{"compound": "cubic FeRu₂Ta", "space_group": "Fm-3m", "system": "(110) facet, 4.3 Å film", "method": "PBEsol+DMFT", "maximum dynamically screened moment of a d shell in the paramagnetic state [μ_B]": 2.648, "max. instantaneous d moment [μ_B]": 2.858}